DFT results

Q: What does HSEsol give for the (100) surface of SrCaCr2O8 [I-4m2] (3.7 Å film) (remark: doubtful: it includes the strain energy of another functional's geometry)?
A: The surface energy is 0.33 J/m².

Task: estimate the PET-OMAD-S (machine-learned potential) result for GaAl3N2P2(11-20) surface [P3m1] (thickness t = 3.5 Å).
Answer: surface energy 0.53 J/m²

Task: estimate the PET-OMat-S (machine-learned potential) result for Y4RuNi3(110) surface [P4/mmm] (thickness t = 9.5 Å).
Answer: surface energy 1.11 J/m²

Q: What does AM05 give for Ti3Cu4Si2(10-10) surface [P-62m] (thickness t = 10.5 Å) (remark: doubtful: it includes the strain energy of another functional's geometry)?
A: The surface energy is 2.62 J/m².